Compound & Case & Functional & Remark & ¹⁷O C_Q [MHz] \\
\hline
low-density amorphous structure of InGaZnO$_{4}$ at 5.53 grams per cubic centimetre & O atom (bonded to 2 In and 1 Zn at 1.89 to 2.05 Å), pristine, quenched model 6 & r2SCAN with semicore states & such values missed their lab check; a learned potential made the glass & 4.90 \\